Calculated properties

Crystal, Space group, Theory, Mean distance from Mo to its 7 nearest neighbours [Å], Mean distance from Nb to its 7 nearest neighbours [Å]
MoNbTi2Zr4Si8, No. 8, PBE, 2.698, 2.720